| Crystal | Space group | System | Method | Remark | ε$_{⊥}$ (normal to the (001) plane) [%] |
|---|---|---|---|---|---|
| N3 Ti2 Y1 | I4/mmm | +2% biaxial strain in the (001) plane | r2SCAN meta-GGA | - | -0.996 |
| ZrCoZn5 | P4/mmm | -2.4% biaxial strain in the (001) plane | r2SCAN meta-GGA | - | 3.620 |
| Al3 Cr4 | I4/mmm | +0.8% biaxial strain in the (001) plane | r2SCAN meta-GGA | doubtful | -0.568 |
| Gd1 Ge2 Mn1 Ru1 | I-4m2 | +1% biaxial strain in the (001) plane | GGA-PBEsol | - | -0.913 |
| scheelite lutetium orthovanadate | - | +0.8% biaxial strain in the (001) plane | HSE06 hybrid DFT | - | -0.714 |
| Cd1 N2 Si1 | I-42d | +2.4% biaxial strain in the (001) plane | HSE06 hybrid DFT | - | -3.335 |
| ordered Sn$_{0.2}$Si$_{0.8}$ | I-4m2 | -1% biaxial strain in the (001) plane | r2SCAN meta-GGA | - | 0.756 |
| SnPb2Si13 | P-42m | -2.4% biaxial strain in the (001) plane | r2SCAN meta-GGA | - | 1.861 |
| anti-ThCr2Si2-type Gd$_{2}$BiO$_{2}$ | - | -2% biaxial strain in the (001) plane | GGA-PBEsol | - | 1.392 |
| B1 C1 Cr4 | I422 | -0.8% biaxial strain in the (001) plane | r2SCAN meta-GGA | - | 0.747 |
| Co2 Ga2 Ir1 Mn2 Pd1 | P-4m2 | +2.4% biaxial strain in the (001) plane | r2SCAN meta-GGA | - | -2.590 |
| Zr4Pd4In2BiSb | I-4 | +0.5% biaxial strain in the (001) plane | HSE06 hybrid DFT | - | -0.484 |
| PdCu2Al3 | P4/mmm | +0.8% biaxial strain in the (001) plane | r2SCAN meta-GGA | - | -0.848 |
| Nb5 Te2 | I4/mmm | +1% biaxial strain in the (001) plane | r2SCAN+D3(BJ) | - | -0.693 |
| Sn1 Ta1 Ti2 | P4$_{2}$/mmc | -2% biaxial strain in the (001) plane | r2SCAN meta-GGA | - | 1.431 |
| Ag3Cu4 | I4/mmm | -3% biaxial strain in the (001) plane | r2SCAN meta-GGA | - | 5.754 |
| Mg1 O6 Sn5 | P4mm | +2% biaxial strain in the (001) plane | r2SCAN+D3(BJ) | - | -1.883 |
| CrNbCN | P4/mmm | +1.6% biaxial strain in the (001) plane | GGA-PBEsol | - | -0.526 |
| Co1 In1 Pt6 | P4/mmm | -1% biaxial strain in the (001) plane | GGA-PBEsol | not the ground state | 1.292 |
| Al2 Co2 Cu1 Hf1 Ir2 | P-4m2 | -3% biaxial strain in the (001) plane | r2SCAN meta-GGA | - | 4.464 |
| ordered Cd$_{0.8}$Zn$_{0.2}$S | I-4m2 | -1.6% biaxial strain in the (001) plane | r2SCAN meta-GGA | - | 2.208 |
| F1 O4 P1 W1 | C2/c | +2% biaxial strain in the (001) plane | r2SCAN meta-GGA | - | -1.297 |
| Nb3 Se2 | I4/mmm | +1% biaxial strain in the (001) plane | r2SCAN+D3(BJ) | - | -0.546 |
| Pt7 Ti1 | I4/mmm | +1% biaxial strain in the (001) plane | r2SCAN meta-GGA | - | -1.208 |